Crystal & Method & Lowest optical phonon at the zone centre (negative if imaginary) [cm⁻¹] \\
\hline
rhombohedral perovskite potassium niobium oxide & HSE06 & 184.0 \\